First-principles data

| formula | space group | functional | remark | top zone-centre optical mode [cm-1] |
|---|---|---|---|---|
| ordered Mg0.8Zn0.2O | Immm, #71 | MACE-MPA-0 (machine-learned potential) | without LO-TO splitting | 564 |
| LaMnAs | P4/nmm | SevenNet-0 (machine-learned potential) | without LO-TO splitting | 201 |
| PbGeCSi | P3m1, #156 | DFT (LDA) | without LO-TO splitting | 710 |
| Al2NP | R-3m, #166 | SevenNet-0 (machine-learned potential) | without LO-TO splitting | 357 |